Computed values

A surface Ir atom (bonded to 9 Ir, and to C and Ru of the adsorbate; 0.2 Å above the adsorbate-free surface's top heavy atom; one of 2 alike) beside intact adsorbed RuCp2 on bare Ir(111) (coverage 0.98 per nm²) was studied in r2SCAN+rVV10 (remark: partly dissociated, with a bond stretched by over 18%; at best metastable, as a reacted form is lower), where its length of the shortest iridium–iridium bond equals 2.72 Å, its longest Ir-Ir bond distance equals 2.83 Å, its Ir–C bond length to the adsorbate equals 2.19 Å and its Ir–Ru bond length to the adsorbate equals 2.67 Å.